Calculated properties

Formula & Case & Method & Remark & Result \\
\hline
uncovered (110) face of tungsten & N atom (bonded to 3 C, and to W of the surface; one of 2 alike) of intact adsorbed 1,3-dimethylimidazol-2-ylidene, coverage 0.88 per nm² & r²SCAN ΔSCF on r²SCAN+rVV10 geometries & its lab check passed, but had no case like this & core-level N 1s binding energy (from the Fermi level, calibrated to one measured line) 400.17 eV \\
amorphous In-Ga-Zn oxide (In:Ga:Zn = 4:1:1) & Ga atom (bonded to 5 O; 3.96 Å from the defect) at an O vacancy (charge +2; the missing O was bonded to 2 In and 2 Zn; nearest metals In at 2.0 Å, Zn at 2.4 Å, In at 2.7 Å, Zn at 2.8 Å and In at 3.4 Å) & HSE06 on r²SCAN geometries & such values missed their lab check; a learned potential made the glass; includes a lasting rearrangement of the glass; the sign means little, as η is near 1 & quadrupole coupling C_Q of ⁷¹Ga 6.7 MHz \\
(2×2)-O/Ru(0001) (0.25 ML, hcp hollow) & C atom (in C6H18N3Ti; bonded to 3 H and N; one of 6 alike) of the adsorbed product of the step Ti(NMe2)4 → Ti(NMe2)3* + NMe2*, coverage 0.99 per nm² & r²SCAN on r²SCAN+rVV10 geometries & the product may have lower forms; the hole is probably overscreened in this small cell; a charge-transfer final state, so the main line may lie higher & Bader charge of C (with the core hole, counting its charge) -0.75 e; adsorbate's gain of Bader electrons with the core hole (which overstates the charge transfer) 0.68 \\
the second transition state in the aqueous cleavage of the Si-O bond of Si(OH)2-O in the ring Si(OH)2O(Si(OH)2O)2 (a cluster model of strained SiO2) by water (helped by H3PO4) & 3 further explicit waters, etchant at 1 mol/L, associative path; at this point: Si-O breaks and 3 H transfers & ωB97M-V/SMD//B3LYP-D4 & - & Si-O Wiberg bond order (bond to the leaving group) 0.41; intrinsic atomic orbital charge on the central Si 1.89 e; intrinsic atomic orbital charge on the leaving O -0.90 e \\
aqueous [Ce(C2H3O2)(OH)(H2O)5]⁺ ion & distorted dodecahedral, doublet, ligand bound by 2 carboxyl O; ligand, in any protonation state: acetate & ωB97M-V/SMD//B3LYP-D4 with no outer waters & - & lowest Wiberg bond order from Ce to the ligand's carboxyl O 0.25; highest Wiberg bond order from Ce to the ligand's carboxyl O 0.28; Wiberg bond order from Ce to hydroxide 0.92; lowest Wiberg bond order from Ce to water 0.27; highest Wiberg bond order from Ce to water 0.28 \\
polar orthorhombic (Pca21) ZrO2 with Al on 12.5% of the cation sites and compensating vacancies on 3.12% of the O sites & stress-free, one quasi-random Zr28Al4O62 cell, uniform polarization reversal with oxygen crossing the cation planes, through Pbcm & DFT (LDA) & the same calculation in r2SCAN+rVV10 missed its lab check; the polar phase is strongly distorted; real films switch at far lower fields & intrinsic coercive field from the path's steepest slope (forward) 18.8 MV/cm; intrinsic coercive field from the path's steepest slope (backward) 14.8 MV/cm \\
the aqueous cleavage of the Si-N bond of Si(NHSiH3)(NH2)2-NH2 (a cluster model of silicon nitride) by HF with H3O⁺ & 3 further explicit waters, etchant at 1 mol/L, its parts already together, an alternative to the lowest path found, associative path & ωB97M-V/C-PCM//B3LYP-D4 & this method missed its lab check; ωB97M-V's Si-N barriers are far below those from measured etch rates & Gibbs energy barrier at 25 °C (largest rise from the reactants or any minimum reached first) 31.8 kJ/mol \\
bare Mo(110) & reaction phenol → OPh* + H* (by O-H scission), 1.12 nm² cell, gas at 10 Pa & transition-state theory on r²SCAN+rVV10 & this method missed its lab check on sticking probabilities & log10 of the net rate per site in s⁻¹, ignoring competing reactions (150 °C) 4.4; log10 of the net rate per site in s⁻¹, ignoring competing reactions (250 °C) 4.4; log10 of the net rate per site in s⁻¹, ignoring competing reactions (350 °C) 4.3; log10 of the net rate per site in s⁻¹, ignoring competing reactions (450 °C) 4.3 \\
unsupported 8-cation-layer (101) slab cleaved from ferroelectric o-ZrO2 (Pca21) & polar axis c, with 4 H2O taken up on each face and 1 × (H⁺ taken off on the positive face and H⁺ added on the negative face) per 37 Å² cell & r²SCAN+rVV10 & not checked against measurements & surface stress along the cell's 5.06 Å edge (positive if tensile) -0.05 N/m; surface stress perpendicular to the cell's 5.06 Å edge (positive if tensile) 0.20 N/m; magnitude of the shear surface stress along the cell's 5.06 Å edge 0.46 N/m \\
calcium-doped HfO2 in the polar Pca2_1 phase, Ca on 3.12% of cation sites with compensating V_O on 1.56% of O sites & (001) film at 0% biaxial strain, one quasi-random Hf31CaO63 cell, uniform polarization reversal with the polar and spacer layers swapping roles & HSE06 on r²SCAN+rVV10 geometries & not checked against measurements; the band's highest image may be no saddle & switching barrier 67.0 meV per formula unit \\
gaseous HfCl4(thf)⁺ & doublet, cation of: tetrachloro(tetrahydrofuran)hafnium & ωB97X-D3(BJ) & - & shortest Hf-Cl distance (center to ligand) 2.292 Å; longest Hf-Cl distance (center to ligand) 2.470 Å; Hf-O distance 2.115 Å; smallest Cl-Hf-Cl angle 63 degrees; largest Cl-Hf-Cl angle 123 degrees; smallest Cl-Hf-O angle 86 degrees \\
OH-terminated amorphous Al2O3 (7.2 OH nm⁻²) & Cl atom (in Cl3Hf; bonded to Hf; Cl-Hf 2.36 Å) of the adsorbed product of the step O-H* + HfCl4 → O-HfCl3* + HCl, coverage 0.90 per nm² & r²SCAN ΔSCF on r²SCAN+rVV10 geometries & its lab check passed, but had no case like this; one small patch, and a learned potential made the glass; the surface is metastable, as it has a lower form; the product may have lower forms & core-level Cl 2p3/2 binding energy (from the vacuum level of the adsorbate-free surface, calibrated to one measured line) 203.28 eV \\
reaction 4 IrSi(s) + IrH(PF3)4(g) → Ir3Si(s) + 2 IrP2(s) + 3 SiF4(g) + 1/2 H2(g) & - & r²SCAN+rVV10//rev-vdW-DF2 & this method missed its lab check, putting depositions too far uphill & electronic reaction energy -8.71 eV; reaction free energy with each gas at 1 bar (200 °C) -10.13 eV; reaction free energy with each gas at 1 bar (300 °C) -10.39 eV; reaction free energy with each gas at 1 bar (400 °C) -10.65 eV \\
benzotriazole adsorbed on Ir(111), with a quarter layer of O in fcc hollows (2×2) & coverage 0.98 per nm², intact & rev-vdW-DF2 & - & shortest bond from adsorbate N to surface Ir 2.06 Å \\
gas-phase dissociative electron attachment e⁻ + HfF4(NMe3) → HfF4⁻ + NMe3 & - & B2GP-PLYP-D3(BJ)//ωB97X-D3(BJ) & not checked against measurements & thermochemical threshold energy at 0 K 0.92 eV \\
wurtzite ZnO with Mg on 16.7% of the cation sites & (0001) film at +1% biaxial strain, one quasi-random Zn40Mg8O48 cell, uniform polarization reversal through the layered hexagonal structure & DFT (LDA) & not checked against measurements & switching barrier 185.6 meV per formula unit; energy of the reversed state relative to the start, with the dopants left in place -0.1 meV per formula unit \\